Computed values

According to r2SCAN with HSE06 band edges, a Mn<sub>Ga</sub> center in ordered Ga<sub>0.75</sub>Al<sub>0.25</sub>P (P-43m, no. 215) (an ordered alloy, with the pure elements as reservoirs) (remark: not checked against measurements) has a defect formation enthalpy with the Fermi energy at midgap of 0.51 eV and a lowest-formation-energy charge state at midgap of -1 e. At the HSE06 level, a Si<sub>Ba</sub> center in rhombohedral BaTiO<sub>3</sub> (with the pure elements as reservoirs) (remark: not checked against measurements) shows a defect formation enthalpy with the Fermi energy at midgap of 2.28 eV, a lowest-formation-energy charge state at midgap of 2 e, a ΔE<sub>f</sub>(q = +2) with the Fermi energy at the VBM of -1.88 eV, a ΔE<sub>f</sub>(q = 0) with the Fermi energy at the VBM of 4.90 eV and a ΔE<sub>f</sub>(q = -1) with the Fermi energy at the VBM of 8.38 eV.